Computed values

Compound & Functional & Remark & Reaction energy (each species adsorbed separately) [eV] \\
\hline
reaction Ru(C6H6)* → Ru(cyclo[CCHCHCHCHCH])* + H* on Ru(10-15) & rev-vdW-DF2 & this method puts whole depositions too far uphill & 0.02 \\
reaction Mo(CH2CHCH2)Cp(CO)* → Mo(CH2CHCH2)(Cp)* + CO* on Mo(111) & r2SCAN+rVV10//rev-vdW-DF2 & this method puts whole depositions too far uphill & -0.20 \\